Computed values

B2CSe (I-42d) by DD-r²SCANH => onset of strong absorption (10 per μm) 4.747 eV, reflectance at 589 nm 23.41 %, refractive index at 589 nm 2.874, extinction coefficient at 589 nm 0.001, refractive index at 193 nm 4.631, extinction coefficient at 193 nm 2.009
Ni6Sb (P4/mmm), neutral vacancy on the Ni sublattice (site 2 of 3), 28-atom cell, Sb-rich by MACE-MPA-0 (machine-learned potential) => formation energy 1.6 eV
MgGa5 (C2/m) by r2SCAN => density of states within about 0.4 eV of the Fermi level 0.346 states/eV per atom
Y2ZnIn (Fm-3m), neutral vacancy on the Y sublattice, 32-atom cell, from the pure elements by HSE06 (remark: doubtful: it includes the strain energy of another functional's geometry) => formation energy 2.1 eV
orthorhombic BeSiN2(010) slab, 8.6 Å film by rSCAN => electron affinity 2.7 eV
Ni3C (R-3c) by SCAN+rVV10 => density of states within about 0.4 eV of the Fermi level 0.584 states/eV per atom
ordered MgRh2Sn0.5Ge0.5 (P4/mmm), neutral interstitial O atom, 32-atom cell, from the pure elements by HSE06 (remark: doubtful: it includes the strain energy of another functional's geometry) => formation energy 0.1 eV
WCo2Al (P4/mmm) by PBEsol => bulk modulus 247 GPa
ordered Ca4Sb2.5P0.5 (I-4), neutral vacancy on the Sb sublattice (site 1 of 2), 28-atom cell by PBEsol => density of states within about 0.4 eV of the Fermi level 0.338 states/eV per atom
L12 Mn3Pt, Sn incorporated on the Pt sublattice, 25% Sn by AM05 => density of states within about 0.4 eV of the Fermi level 1.108 states/eV per atom, spin polarisation near the Fermi level -36.69 %, net spin moment of the cell 44.13 μB, largest spin moment on one atom 3.489 μB
Ca4Cu3Al (Pmm2), Ag incorporated on the Cu sublattice (site 1 of 3), 1 in 12 by HSE06 => substitution energy -0.3 eV
SrZnBiH(11-20) slab (P3m1), 11.2 Å film by PET-OMat-S (machine-learned potential) => surface energy 0.4 J/m²
Ti2Ga3(110) slab (P4/m), 8.8 Å film by r2SCAN => mean distance to the nearest neighbour 2.655 Å, distance between the film's outermost nuclei 7.774 Å, shortest distance between two atoms 2.587 Å
LiHg2AlSe4 (I-4), neutral Al interstitial, 40-atom cell by HSE06 => calculated widest gap near the Fermi level 1.080 eV, calculated gap between filled and empty levels 0.000 eV
ordered PbS0.2Se0.6Te0.2 (I4mm) by HSE06 => lattice constant a 4.389 Å, lattice constant c 31.44 Å, density 7.856 g/cm³, mean distance to the nearest neighbour 2.944 Å, shortest distance between two atoms 2.821 Å
Mg2Rh3In(010) slab (Cmmm), 13.2 Å film by BEEF-vdW => density of states within about 0.2 eV of the Fermi level 0.528 states/eV per atom
Ca3In3Sn2(010) slab (Cmcm), 11.6 Å film by PET-OMat-S (machine-learned potential) => surface energy 0.4 J/m²
ZrTaCo3Ni (R3m) by PET-OMat-S (machine-learned potential) => transverse speed of sound in a polycrystal 2.877 km/s, elastic Debye temperature 404.7 K
MoPt2-type WPt2(010) slab, 7.9 Å film by r2SCAN => density of states within about 0.2 eV of the Fermi level 0.858 states/eV per atom
Hf2Zn2Ga (Cmmm) by mTASK => density of states within about 0.2 eV of the Fermi level 0.352 states/eV per atom
Ni2HfGe2 (I4/mmm), neutral Ge antisite on the Ni site, 25-atom cell, from the pure elements by AM05 (remark: doubtful: it includes the strain energy of another functional's geometry) => formation energy 2.1 eV
CaPtGa2 (Cmcm) by r2SCAN => volume 19 Å³ per atom
NbNiSi2 (P4/nmm), neutral Si-on-Nb antisite, 32-atom cell, from the pure elements by OFR2 (remark: doubtful: it includes the strain energy of another functional's geometry) => formation energy 4.3 eV
TbRh2Ge2(100) slab (I4/mmm), 8.2 Å film by PBEsol+SOC => density of states within about 0.2 eV of the Fermi level 1.989 states/eV per atom, largest spin moment on one atom 5.635 μB, largest orbital moment on one atom, in size 1.934 μB
Ca2Rh6B (Fm-3m) by r2SCAN => density of states within about 0.4 eV of the Fermi level 0.739 states/eV per atom
NiCu2Ru6 (Immm) by PET-OMat-S (machine-learned potential) => volume 13 Å³ per atom
CsRbAg2HfSe4 (P2), neutral Ag vacancy (site 1 of 2), 36-atom cell, from the pure elements by r2SCAN => formation energy 1.3 eV
CaAlGeO4F (C2/c) by SevenNet-l3i5 (machine-learned potential) => bulk modulus 107 GPa
Ba3Rh3CuIr2Sn6 (F222) by r2SCAN => density of states within about 0.4 eV of the Fermi level 0.499 states/eV per atom, energy of mixing from BaRhIrSn2 and BaRhCuSn2 in the I-4m2 structure -2.343 meV/atom
TaMo2 (I4/mmm), neutral vacancy on the Ta sublattice, 27-atom cell by vdW-DF-cx => density of states within about 0.4 eV of the Fermi level 0.670 states/eV per atom
Sc8Si4CN (Cmmm) by r2SCAN => volume 18 Å³ per atom
SrCuRhSb2(100) slab (P4/nmm), 9.1 Å film by r2SCAN => density of states within about 0.2 eV of the Fermi level 0.459 states/eV per atom